First-principles data

Task: estimate the DFT-HSE06 result for the (Be_C + Be_C) complex in diamond (C) (charge +1, spin 1/2, about Cs symmetry, nucleus: C with 4 C at 1.51 to 1.56 Å, 1.51 Å from the atom with the most spin).
Answer: principal ¹³C hyperfine coupling constant of smallest magnitude -8.93 MHz, intermediate-magnitude principal value of the ¹³C hyperfine tensor -12.5 MHz, ¹³C hyperfine tensor eigenvalue with the largest absolute value -13.7 MHz and core polarisation term of the ¹³C isotropic HFCC 0.36 MHz